r2SCAN+rVV10 gives SrAg2Te2 (Pnma) a shortest Ag–Ag distance of 2.79 Å, a closest Ag–Te contact distance of 2.79 Å and a closest Sr–Te contact distance of 3.35 Å.